cubic Laves phase ThOs2 by r2SCAN meta-GGA -> Fermi velocity 2.47 10⁵ m/s
full-Heusler YPd2Sb by r2SCAN meta-GGA -> Fermi velocity 5.70 10⁵ m/s